C (Fd-3m), S on C's site next to S on C's site, charge +2, atom: S with 3 C at 1.67 to 1.68 Å and 1 S at 2.22 Å, part of the defect by r²SCAN ΔSCF (remark: such values missed their lab check, which had only other elements; one k-point can split like atoms by about 0.3 eV) → ΔE_B(S 2p) relative to S_C (q = +2) -2.44 eV, initial-state term of ΔE_B(S 2p) (reference: S on the C site, defect charge +2) -2.39 eV, final-state screening term in ΔE_B(S 2p) relative to S_C(q = +2) -0.05 eV
aluminum nitride AlN, B_Al-S_N associate, charge -1, atom: S with 3 Al at 2.17 to 2.20 Å and 1 B at 2.72 Å, part of the defect by HSE06 ΔSCF on r²SCAN geometries (remark: such values missed their lab check, which had only other elements) → ΔE_B(S 2p) relative to S_N (q = +1) -1.93 eV